With DFT (PBEsol), we obtain for Al3PAsSb (Cm, no. 8) a ΔH_f of -0.34 eV per atom. Calculations on ZnWO4 (I41/a) with DFT-LDA (remark: doubtful: it includes the strain energy of another functional's geometry) yield a ΔH_f of -2.07 eV per atom. In the lab, ZnWO4 (P2/c) shows a formation enthalpy of -1235 kJ/mol (298 K). Calculations on Co4HfZrSi4 (C2/m) with DFT (PBE) yield a ΔH_f of -0.79 eV per atom. Calculations on TeMoO6 (P4/mmm, no. 123) with DFT (PBE) yield a ΔH_f of -1.26 eV per atom. With DFT-LDA, we obtain for AuIr (Pm-3m, no. 221) a ΔH_f of 0.60 eV per atom. With MACE-MPA-0+D3(BJ) (machine-learned potential), we obtain for LuYAl2O6 (Imm2) a ΔH_f of -3.57 eV per atom. With AM05, we obtain for SnInLa4Ge4 (P4/m, no. 83) (remark: doubtful: it includes the strain energy of another functional's geometry) a ΔH_f of -0.81 eV per atom. With DFT (PBEsol), we obtain for TiRuCN (P3m1, no. 156) a ΔH_f of -0.46 eV per atom. With r2SCAN meta-GGA, we obtain for layered hexagonal AlN a ΔH_f of -1.58 eV per atom. Experiment gives AlN (P63mc) a formation enthalpy of -1.67 eV/atom. With rSCAN, we obtain for MoCrN2 (P-3m1, no. 164) (remark: doubtful: it includes the strain energy of another functional's geometry) a ΔH_f of -0.52 eV per atom. With DFT (PBE), we obtain for an isolated sheet of HfSeTe a ΔH_f of -1.08 eV per atom. With DFT-LDA, we obtain for Cu2PbSnS5 (P3m1) a ΔH_f of -0.30 eV per atom. Calculations on AsSbSeTe2 (R3m) with DFT-LDA yield a ΔH_f of -0.12 eV per atom. With SevenNet-0 (machine-learned potential), we obtain for SnHfPb2O6 (Fm-3m, no. 225) a ΔH_f of -2.01 eV per atom. With SevenNet-0 (machine-learned potential), we obtain for Cu3Mg2O5 (R3m, no. 160) a ΔH_f of -1.32 eV per atom. With r2SCAN meta-GGA, we obtain for GaIn4BSb6 (Cm, no. 8) a ΔH_f of -0.02 eV per atom.